According to LC-ωPBE-D3(BJ)/SMD//B3LYP-D4, the aqueous cleavage of the Hf-N bond of Hf(NH2)3-NHHf(NH2)3 (a cluster model of a nitrogen-rich nitride of Hf) by H2O2 (keeping its O-O bond) (pathway with the entering group first bound to the metal, at 1 M etchant with 3 more explicit waters) (remark: this method missed its lab check; rough, as its top isn't a saddle; the metal has fewer neighbors than in many solids, so may react far more easily than its film; the metal may hold too few waters; ωB97M-V's barriers on metals are below measured ones; forms with a further bridge, which can be much lower, were left out) has a common logarithm of the transition-state theory (TST) rate per bond per second in 1 molar etchant at 25 °C of 2.9. At the ωB97M-V/C-PCM//B3LYP-D4 level, the aqueous cleavage of the Si-H bond of SiH-H on an edge of a ten-atom cage cut from silicon and capped with H, as on a (100) face (a cluster model of silicon) by F⁻ with NH4⁺ (3 additional explicit water molecules, 1 M preassociated etchant, direct pathway without adduct formation) (remark: this method missed its lab check; the change with temperature is unreliable; a lower path may exist) shows a log10 of the per-bond transition state theory rate in s⁻¹ at 80 °C with 1 M preformed etchant complex of -3.5.